| crystal | space group | method | surface energy γ [J/m^2] |
|---|---|---|---|
| CsO3(10-1) | P21/c, no. 14 | r2SCAN | 0.12 |
| V3TcB4(112) | Pmm2, no. 25 | r2SCAN | 3.28 |
| Cu2MnAl Heusler alloy(110) | Fm-3m, no. 225 | r2SCAN | 1.58 |
| Zn3O(SO4)2(101) | P21/m, no. 11 | r2SCAN | 0.52 |